We ran HSE06 on a (0001)-cut slab of ScZr3In3 (thickness t ≈ 12 Å (ordered-cell indices), Cd substitution at the outermost In sites) (remark: doubtful: this k-mesh is coarse for a metal) and found that its vacuum work function is 3.98 eV.
We ran PBEsol+D3 on Cd5HgS3Te2Se (Cm) (remark: doubtful: it includes the strain energy of another functional's geometry) and found that its E_form is -0.45 eV per atom.